First-principles data

Q: What does r²SCAN give for Mo(Ge) in diamond-cubic Ge (neutral defect with 2 unpaired electrons)?
A: The direction-independent on-site spring constant k of molybdenum is 13.7 eV/Å².

Task: estimate the PBEsol result for Mo(Si) in 4H-SiC in P63mc (4H polytype, quasicubic silicon site, +2 charge state) (remark: from a small supercell, whose images affect the defect strongly).
Answer: on-site force constant of Mo along the softest direction 27.9 eV/Å², intermediate principal on-site spring constant k_mid of molybdenum 34.3 eV/Å² and largest eigenvalue of the on-site force-constant matrix of Mo 34.3 eV/Å²

Task: estimate the HSE06 result for Mo(Ga) in cubic GaAs (charge state -1) (remark: from a small supercell, whose images affect the defect strongly).
Answer: direction-independent on-site spring constant k of molybdenum 17.7 eV/Å²